First-principles data

Zr5VN6 (P-3m1, no. 164)
functional: rMS-RPBEl
remark: not the ground state; doubtful
volume: 12 Å³/atom

Sc4AsSb2Bi (P2/m, no. 10), biaxially strained by -3.6% in the (001) plane
functional: PBEsol
calculated band gap: 0.0 eV

Ca2Al2S2Se3 (P-3m1, no. 164)
functional: LDA
bulk modulus: 39 GPa

KHI2 (I4/mcm), +1.5% biaxial strain in the (001) plane
functional: vdW-DF3-opt1
volume: 33 Å³/atom

W2B (I4/mcm, no. 140), +3% uniaxial deformation along [100]
functional: WC
density of states within about 0.2 eV of the Fermi level: 0.597 states/eV per atom

TiRhAs (F-43m, no. 216)
functional: optB86b-vdW
calculated band gap: 0.8 eV

Sr2H3F (Pn-3m, no. 224)
functional: EV93
mean electronic relative permittivity: 2.963
long-wavelength refractive index (mean over directions): 1.721
birefringence (extraordinary less ordinary index): 0.000

Heusler YCu2In (Fm-3m)
functional: PBEsol
remark: doubtful: two programs disagree under PBEsol
electron-phonon coupling constant λ: 0.327

TiV3Rh2Pt2 (Fmmm)
functional: r²SCAN
formation energy: -0.6 eV/atom

ScInAl2N4 (C2/m, no. 12)
functional: PBEsol
remark: without LO-TO splitting
highest zone-center phonon: 652 cm-1

Sr2Ru4Si3Ge (Amm2), at 7.5 GPa
functional: r²SCAN
remark: without LO-TO splitting
highest zone-center phonon: 429 cm-1

PtPd2Ga (P4/mmm)
functional: r²SCAN
volume: 15 Å³/atom